Simulation summary

formula; symmetry; case; functional; remark; result
reactant complex of the gas-phase abstraction Mo(PhEt)2 + CH3 → Mo(cyclo[C(CHCH3)CHCHCHCHCH])(PhEt) + CH4; -; "doublet; PhEt: ethylbenzene"; ωB97M-V//ωB97X-D3(BJ); not checked against measurements; enthalpy at 298 K relative to the separated reactants -5.9 kJ/mol
α-cristobalite SiO2(101) slab with 4.9 single Si–OH groups per square nanometer of surface; -; "reaction O-Ta(NtBu)(NMe2)2* + NH3 → O-Ta(NtBu)(NH2)(NMe2)* + HNMe2 (co-reactant's ligand exchange; following O-H* + Ta(NtBu)(NMe2)3 → O-Ta(NtBu)(NMe2)2* + HNMe2; the grafted Ta is bonded to one O of the surface), periodic cell with a 1.63 nm² cross section"; r²SCAN+rVV10; charges from the smooth valence density; "Bader charge of the reacting Ta atom at the transition state 2.56 e; Bader charge of the reacting H atom at the transition state 0.50 e"
HfZrO4; P21; Ce on Zr's site, an ordered alloy; DD-RSH-CAM; -; "distance from the Ce atom to its nearest neighbour, O (charge 0) 2.11 Å; displacement of the Ce atom from the lattice site (charge 0) 0.09 Å; distance from the Ce atom to its nearest neighbour, O (charge -1) 2.20 Å; displacement of the Ce atom from the lattice site (charge -1) 0.12 Å"
TiO2(001) (anatase, hydroxylated, terminal OH at 4.7 nm⁻²); -; "C atom (in C2H8NOTi; bonded to 3 H and N; one of 2 alike) of the adsorbed product of the step (O)2Ti(NMe2)2* + H2O → (O)2Ti(NMe2)(OH)* + HNMe2 (earlier: Ti(NMe2)4 binds at O-H and loses NMe2 as HNMe2, then the grafted group loses NMe2 as HNMe2 to another O-H), surface coverage 0.78 nm⁻²"; HSE06 ΔSCF on r²SCAN+rVV10 geometries; "not checked against measurements; the real surface's full reconstruction is left out; one NMe2 had taken a further hydrogen beforehand, which the equation doesn't show; the product may have lower forms"; core-level C 1s binding-energy shift (relative to C bonded to 3 H and N in gaseous Ti(NMe2)4, a mean over 8 such atoms) 1.39 eV